Simulation summary

A neutral S-on-Ag antisite in AgCuS (Cmcm) (24-atom cell) was studied in LDA (remark: doubtful), where its net spin magnetisation per cell equals 0.000 μB and its max. atomic spin moment ms equals 0.000 μB.

Within PBEsol, a neutral As vacancy (site 1 of 3) in Mg3As2 (P42/nmc) (40-atom cell) (remark: doubtful: the moment doesn't fit the electron count, so bands are partly filled on this k-mesh) is found to have a net spin magnetisation per cell of 0.818 μB and a max. atomic spin moment ms of 0.028 μB.

Cd replacing Na (4-fold site) in Na2CrO4 (Cmcm, orthorhombic) (1 in every 12 substituted) was studied in r2SCAN, where its net spin magnetisation per cell equals 1 μB and its max. atomic spin moment ms equals 0.549 μB.

Sn substituting for P in Pd3P2S8 (P-3m1) (1 in 4) was studied in PBE (remark: doubtful), where its net spin magnetisation per cell equals 0.000 μB and its max. atomic spin moment ms equals 0.000 μB.

Ga replacing Si (site 6 of 6) in SiC (Cm, monoclinic) (1 in every 12 substituted) was studied in PBEsol+D3 (remark: doubtful), where its net spin magnetisation per cell equals 0.374 μB and its max. atomic spin moment ms equals 0.058 μB.

Within WC, a neutral Ge-site vacancy in a sheet of GeSb2Te4 (supercell size: 28 atoms) (remark: doubtful) is found to have a net spin magnetisation per cell of 0.032 μB.

A neutral N interstitial in InAlN2 (P3m1) (under +1.5% of biaxial strain in the (0001) plane (on the ordered crystal's own axes), 36-atom cell) was studied in PBE, where its net spin magnetisation per cell equals 1.074 μB and its max. atomic spin moment ms equals 0.263 μB.

Within PBEsol, Bi substituting for Si (site 2 of 2) in SiO2 (I-4m2) (20% Bi) is found to have a net spin magnetisation per cell of 1 μB and a max. atomic spin moment ms of 0.140 μB.

Within RPBE, As replacing S (site 1 of 2) in Zn3S2Se (P2_1, monoclinic) (1 in every 8 substituted) (remark: doubtful) is found to have a net spin magnetisation per cell of 0.298 μB and a max. atomic spin moment ms of 0.067 μB.

N substituting for O (site 2 of 3) in WO3 (P21/c) (4.17% N) was studied in optB86b-vdW, where its net spin magnetisation per cell equals 1 μB and its max. atomic spin moment ms equals 0.457 μB.

Mn substituting for Ag in Ag (Fm-3m) (1 in 27) was studied in PBEsol, where its net spin magnetisation per cell equals 4.742 μB and its max. atomic spin moment ms equals 4.094 μB.

Within PBE, a neutral F-site vacancy (next to 1 Mg and 2 Mn) in MgMnF4 (Cmmm, orthorhombic) (supercell size: 24 atoms) is found to have a net spin magnetisation per cell of 19 μB and a max. atomic spin moment ms of 4.583 μB.

Fe replacing Co (site 2 of 2) in C14 TaCo2 (12.5% Fe doping) was studied in PBEsol (remark: doubtful), where its net spin magnetisation per cell equals 1.95 μB.

A neutral P vacancy (next to 3 Al and 1 In) in In2AlP3 (P3m1) (24-atom cell) was studied in r2SCAN (remark: doubtful: the moment doesn't fit the electron count, so bands are partly filled on this k-mesh), where its net spin magnetisation per cell equals 0.775 μB and its max. atomic spin moment ms equals 0.051 μB.

Within HSE06, As replacing S (next to 4 Hg) in MgHg2ZnS4 (Pmm2, orthorhombic) (25% As doping) (remark: doubtful) is found to have a net spin magnetisation per cell of 0.000 μB and a max. atomic spin moment ms of 0.000 μB.

Within PBE, a neutral Li-site vacancy in a sheet of Li2ReCl6 (supercell size: 36 atoms) is found to have a net spin magnetisation per cell of 11 μB and a max. atomic spin moment ms of 2.206 μB.